Simulation summary

formula	symmetry	method	formation energy [eV per atom]
Hg$_4$Cd$_2$Se$_5$S	Cm	r²SCAN	-0.4